DFT results

| compound | symmetry | system | theory | remark | result | expt. |
|---|---|---|---|---|---|---|
| ordered Sc0.75Ga0.25N | #65 | -0.5% biaxial strain in the (010) plane | PET-OMAD-S (machine-learned potential) | - | volume 11 Å³/atom | - |
| NbZr5C2N4 | #38 | - | HSEsol | - | density of states within about 0.4 eV of the Fermi level 0.423 states/eV per atom | - |
| GaFe5 | #65 | +1.6% biaxial strain in the (001) plane, other dimensions held | DFT-HSE06 | - | net magnetic moment 2.4 μB/atom | - |
| CrY2N | #166 | +1.5% biaxial strain in the (0001) plane | HSE12s | - | theoretical band gap 0.0 eV | - |
| MoNb7Ti4 | #139 | - | DFT-HSE06 | - | density of states within about 0.4 eV of the Fermi level 1.266 states/eV per atom | - |
| Ti4C2AsSe | #187 | - | BEEF-vdW | - | density of states within about 0.2 eV of the Fermi level 0.489 states/eV per atom | - |
| PtMo2Ti | #131 | - | DFT (LDA) | - | theoretical band gap 0.0 eV | - |
| RuMgO4Cl | #12 | - | DFT-r2SCAN | - | volume 17 Å³/atom | - |
| pyrite-type GeO2 | - | - | DFT-r2SCAN | - | formation energy -1.6 eV/atom | GeO2 (phase not stated): formation enthalpy = -131.7 kcal/mol (298 K) |
| ordered Sc0.75Al0.25N | #221 | -1.5% uniaxial strain along [001] | DFT-HSE06 | - | density 4.250 g/cm³; mean distance to the nearest neighbour 2.172 Å; shortest distance from Al to its first shell of neighbours 2.172 Å; longest distance from Al to its first shell of neighbours 2.213 Å; mean transverse strain 0.362 % | - |
| GaCdBaGe2 | #119 | - | PET-MAD-S 1.6 (machine-learned potential) | doubtful: it relaxed to a cell whose proportions differ from the given one's by over 8% | formation energy -0.4 eV/atom | - |
| LiNaSe | #216 | - | B3PW91 | - | theoretical band gap 3.9 eV | - |
| TaNbMo2C3 | R3m | - | DFT-r2SCAN | - | formation energy -0.3 eV/atom | - |
| ScYO4 | #8 | - | SOGGA | doubtful: it includes the strain energy of another functional's geometry | formation energy -3.0 eV/atom | - |
| InLaSi2 | #164 | -4.5% biaxial strain in the (11-20) plane, other dimensions held | AM05 | - | density of states within about 0.2 eV of the Fermi level 0.301 states/eV per atom | - |
| Lu2S2Te | Immm | - | DFT-r2SCAN | - | highest zone-centre vibration of the computed cell 330.3 cm⁻¹ | - |
| ZnSrBaF6 | #44 | - | r²SCAN+rVV10 | - | theoretical band gap 5.5 eV | - |
| ScSi2 | Cmcm | - | PET-OMAD-S (machine-learned potential) | - | lowest optical phonon at the zone centre (negative if imaginary) 159.0 cm⁻¹ | - |
| AlHgZnKS4 | #5 | - | EV93 | - | hole mass (harmonic mean over directions) 1.978 m_e | - |
| Pd8Si3Ge | I4mm | - | DFT-r2SCAN | - | density of states within about 0.4 eV of the Fermi level 0.174 states/eV per atom; highest zone-centre vibration of the computed cell 423.8 cm⁻¹; energy of mixing from Pd2Si and Pd2Ge in the P4/nmm structure 2.557 meV/atom | - |
| Ir2RhAl3 | Cmmm | +1% biaxial strain in the (001) plane | DFT-r2SCAN | - | lattice constant a 4.268 Å; lattice constant b 12.80 Å; lattice constant c 2.964 Å; density 11.65 g/cm³; mean distance to the nearest neighbour 2.593 Å; shortest distance from Ir to its first shell of neighbours 2.597 Å | - |
| ordered Sc0.5Ga0.5N | #10 | - | DFT-r2SCAN | without LO-TO splitting | highest zone-center phonon frequency 714 cm-1 | - |
| ordered Hf0.75Zr0.25N | #123 | - | DFT-HSE06 | - | bulk modulus 283 GPa | - |
| Al2WTi3 | #123 | - | DFT-PBEsol | - | volume 16 Å³/atom | - |
| MgCu2GeTe3Se | Cm | on the lattice of MgCu2SiTe3Se | PET-OMat-S (machine-learned potential) | - | lowest optical phonon at the zone centre (negative if imaginary) 41.13 cm⁻¹ | - |
| ZrTi2S2Se4 | P3m1 | on the lattice of ZrSn2S2Se4 | rVV10 | without LO-TO splitting | highest zone-center phonon frequency 287 cm-1 | - |
| Pt2NiSe6 | #148 | - | r²SCAN+D3(BJ) | - | formation energy -0.4 eV/atom | - |
| PtSrGe3 | #107 | on the lattice of SrNiGe3 | DFT-HSE06 | without LO-TO splitting | highest zone-center phonon frequency 260 cm-1 | - |
| Sc2B2O4SeS | Cm | - | DFT-r2SCAN | - | static dielectric constant 14 | - |
| Mo2Ir | I4/mmm | - | PBEsol+DMFT | - | largest lasting moment of a d shell in the paramagnet 0.072 μB; largest instantaneous moment of a d shell 1.755 μB | - |
| AlAuO2 | #33 | - | M06-SX | - | theoretical smallest direct gap 2.498 eV | - |
| Al3PAs2 | I-4m2 | at 2 GPa | PET-OMat-S (machine-learned potential) | - | volume 22 Å³/atom | - |